Computed values

Q: What does r2SCAN give for C on Bi's site in Aurivillius-phase SrBi2Ta2O9 [Cmc21]?
A: The Q_Bader(C), q = +1 is 2.34 e and the Q_Bader(C), q = -1 is 1.25 e.

Task: estimate the DD-r²SCAN result for Zn on Al's site next to Zr on Al's site in wurtzite AlN [P63mc] (in its lowest form at each charge) (remark: not checked against measurements).
Answer: ΔV_rel (q = -1, E_F = E_V) 13.4 Å^3, Ω_rel for q = -1 with E_F at the conduction-band minimum 6.4 Å^3, rate of change of the formation energy with equibiaxial tensile strain in (001), charge -1, Fermi level at the top of the valence band -495 meV/%, strain sensitivity of the defect formation energy under [100] uniaxial tensile stress, signed minimum over orientations (q = -1, Fermi level at VBM) -182 meV/% and maximum strain derivative of the defect formation energy over orientations, uniaxial tension along [100], charge state -1, Fermi level at the VBM -165 meV/%

Task: estimate the CCSD(T)//ωB97X-D3(BJ) result for the gas-phase protolysis TiCp(OH)2Cl + H2O → TiCp(OH)3 + HCl (remark: the same calculation in ωB97M-V missed its lab check on transition metals' reaction enthalpies).
Answer: enthalpy of reaction at 298 K 42.9 kJ mol⁻¹

Q: What does harmonic transition-state theory on RPBE//rev-vdW-DF2 give for the surface reaction Si₂Cl₆(ads) → SiCl₂SiCl₃(ads) + Cl(ads) on Co/Si-terminated CoSi(100) initially covered with PF₃ at 3.4 per nm² (simulation cell of 1.17 nm² in the surface plane) (remark: may be too fast, as any rise to the separated fragments isn't counted; the reactant is unbound in this method, so this means little)?
A: The log10 of the forward rate constant in s⁻¹ at 200 °C is 11.1, the log10 of the forward rate constant in s⁻¹ at 300 °C is 11.4 and the log10 of the forward rate constant in s⁻¹ at 400 °C is 11.6.

Task: estimate the PBEsol (partly with r²SCAN force constants) + T-matrix and Boltzmann transport result for a Mn_In center in GaInO₄Zn [R3m] (ordered model, q = +1, spin moment 3 μ_B, without phonon-carrier scattering, n_def = 1×10²⁰ cm⁻³) (remark: the same calculation in r2SCAN missed its lab check on dopants that give free carriers; the defect's scattering is probably a little low; leaves out scattering by the defect's spin or reorientation; the change in the bonds probably reaches beyond the atoms calculated; the real, disordered material conducts heat much less well).
Answer: average phonon-defect scattering rate at 0.5 THz due to force-constant changes only 0.010 ns⁻¹, average phonon-defect scattering rate at 1 THz due to force-constant changes only 0.15 ns⁻¹, average phonon-defect scattering rate at 1.5 THz due to force-constant changes only 0.83 ns⁻¹, average phonon-defect scattering rate at 2 THz due to force-constant changes only 3.5 ns⁻¹, average phonon-defect scattering rate at 3 THz due to force-constant changes only 28 ns⁻¹ and average phonon-defect scattering rate at 4 THz due to force-constant changes only 43 ns⁻¹

Task: estimate the RPBE//r²SCAN+rVV10 result for the reaction CoCp2 → Co(C5H5)* + C5H5* (dissociative adsorption) on uncovered Si(100)-p(2×2) with buckled surface dimers (1.18 nm² slab cell) (remark: not checked against measurements).
Answer: adsorption energy prior to reaction, negative for binding -0.90 eV and reaction energy relative to the separated reactants, product at the best site found -1.42 eV

Task: estimate the r²SCAN+rVV10 result for pyridine adsorbed on Ge(111), with one Cl on each top Ge atom (molecular adsorption, coverage 0.80 nm⁻²).
Answer: closest-contact distance between adsorbate N and surface Cl atoms not bonded to each other 3.14 Å

Q: What does HSE06 give for a Be_Ga-C_O pair in monoclinic Ga₂O₃ (charge 0, spin 1/2, on the Ga site with 4 O at a mean 1.84 Å and the O site with 3 Ga at a mean 1.87 Å, about C1 symmetry, nucleus: C with 1 O at 1.47 Å and 2 Ga at 1.96 to 1.99 Å, part of the defect and with the most spin) (remark: this charge is never the stable one)?
A: The smallest-magnitude principal value of the ¹³C hyperfine tensor is 40.2 MHz, the A(¹³C) principal value (second largest in magnitude) is 46.1 MHz, the largest-magnitude principal component of the carbon-13 HFC tensor is 255 MHz and the core polarisation term of the ¹³C isotropic HFCC is -80.5 MHz.